Computed values

URb5F9 [Cmc21] | r2SCAN+U | site moments (U) 1.69 μB
YGdI6 [C2] | r2SCAN+rVV10 | site moments (Gd) 7.01 μB
FeEu2SbO6 [C2/m] | r2SCAN+U | site moments (Eu) 6.39 μB | site moments (Fe) -3.50 μB
Al9Mn2Ba [P6/mmm] | DFT (r2SCAN) | site moments (Ba) -0.04 μB | site moments (Mn) 1.96 μB
Pt2PdRh9 [P4/mmm] | DFT (r2SCAN) | site moments (Pd) 0.28 μB | site moments (Pt) 0.07 μB
NpInK2Cl6 [C2/m] | r2SCAN+rVV10 | site moments (Np) 3.68 μB
Cs2NpSe4 [I4/mmm] | r2SCAN+rVV10 | site moments (Np) 2.20 μB
GaCo4Fe3 [P4/mmm] | DFT (r2SCAN) | site moments (Co) 1.70 μB | site moments (Ga) -0.07 μB